First-principles data

With r²SCAN, we obtain for Mo at the Σ5 (210)[001] symmetric tilt grain boundary in fcc Rh (substituting for Rh 1.1 Å from the boundary plane, one solute atom per 0.81 nm²) (remark: this method missed its lab check) an E_seg vs. substitutional solute in bulk Rh (E_seg < 0: segregation favored) of -0.07 eV. With r²SCAN, we obtain for S at the Rh(111)/TiN(111) coincidence interface with Ti-terminated TiN (solute on an Rh site 1.0 Å from the interface, one per 1.00 nm², 16:13 cell match, 13.9° rotation, TiN strain -0.4% and -0.4%) (remark: not checked against measurements; an idealized interface, with no sites tried inside the TiN) an E_seg vs. substitutional solute in bulk Rh (E_seg < 0: segregation favored) of -0.29 eV. With r²SCAN, we obtain for Ta at the coincidence interface of Rh(111) with O-terminated α-quartz SiO2(0001) (most stable interstitial site, one solute atom per 0.81 nm², matched at 13:4 surface cells, rotated by 13.9°, SiO2 strained by -1.5% and -1.5%) (remark: not checked against measurements; an idealized interface, with no sites tried inside the SiO2) an E_seg vs. substitutional solute in bulk Rh (E_seg < 0: segregation favored) of -1.04 eV. Calculations on S at the Rh(111)/TaN(0001) coincidence interface with N-terminated WC-type TaN (A = 1.00 nm² per solute, coincidence lattice of 16:13 surface meshes, azimuthal rotation 13.9°, TaN strained by 1.5% and 1.5%) with RPBE (remark: not checked against measurements; an idealized interface, with no sites tried inside the TaN) yield a segregation energy at the most stable site, relative to a substitutional site in bulk Rh (negative = favorable segregation) of -1.36 eV. Calculations on Cl at the coincidence interface of Rh(111) with β-Si3N4(0001) (one solute atom per 1.56 nm², matched at 25:3 surface cells, rotated by 30°, Si3N4 strained by 2% and 2%) with RPBE (remark: not checked against measurements; an idealized interface, with no sites tried inside the Si3N4) yield a segregation energy at the most stable site, relative to a substitutional site in bulk Rh (negative = favorable segregation) of -2.10 eV. With r²SCAN, we obtain for Cl solute at the CSL-matched Rh(111)‖Ti(0001) interface (replacing one Rh atom 1.0 Å from the interface, one solute per 1.00 nm², 16:13 commensurate surface cells, twist angle 13.9°, in-plane strains of 1.6% and 1.6% in Ti) (remark: not checked against measurements; an idealized interface, with no sites tried inside the Ti; a lower, rearranged form isn't counted) an E_seg vs. substitutional solute in bulk Rh (E_seg < 0: segregation favored) of -0.68 eV.